First-principles data

We ran GGA-PBEsol on the (101̄0) surface plane of trigonal ZrTi₂N₃ (space group P3̄m1) (10.6 Å thick layer) and found that its mean nearest-neighbour (NN) spacing is 2.040 angstrom, its film thickness (nucleus to nucleus) is 9.394 angstrom and its shortest interatomic distance is 1.931 angstrom.
We ran GGA-PBEsol on the (100) surface of TiSi (space group Cmmm) (10.9 Å film) and found that its mean nearest-neighbour (NN) spacing is 2.615 angstrom, its film thickness (nucleus to nucleus) is 9.120 angstrom and its shortest interatomic distance is 2.591 angstrom.
When the (112̄0) surface plane of trigonal Ga₂Al₂N₃P (space group P3m1) (8.3 Å thick layer) is calculated with GGA-PBE, the mean nearest-neighbour (NN) spacing is 1.943 angstrom, the film thickness (nucleus to nucleus) is 8.174 angstrom and the shortest interatomic distance is 1.798 angstrom.
We ran GGA-PBEsol on the (112̄0) surface plane of rhombohedral Ga₅As₂Sb₃ (space group R3m) (6.3 Å thick layer) and found that its mean nearest-neighbour (NN) spacing is 2.551 angstrom, its film thickness (nucleus to nucleus) is 4.905 angstrom and its shortest interatomic distance is 2.441 angstrom.